| compound | system | functional | remark | binding energy (positive if bound) relative to 2 free H atoms (Fermi level at the VBM of amorphous InGaZn4O7) [eV] |
|---|---|---|---|---|
| Zn vacancy with 2 added H near the amorphous HfO2/amorphous InGaZn4O7 interface | 2.2 Å into the amorphous InGaZn4O7 from interface 1 | r2SCAN meta-GGA | one site in one model; the defect moves or rebonds away from this site; includes a wider rearrangement of the stack; the passivant doesn't stay bonded at the defect; not checked against measurements | 9.97 |